First-principles data

According to r2SCAN+rVV10, ZrSSe on PtTeS has an adhesion energy of 14.7 meV Å⁻², a vdW gap width of 3.31 Å and an interface dipole Δ of -0.0811 eV.
According to DFT-r2SCAN, Cu3Au-type Pt₃In has a ρ_calc of 17.97 g cm⁻³, an energy above the lowest-energy combination of other phases of -38 meV atom⁻¹, a crystal binding energy relative to isolated atoms of 5.29 eV/atom and a D(E_F) of 0.78 per eV per atom. In experiments on it, the density is 18.33 g/cm³ (yixunite).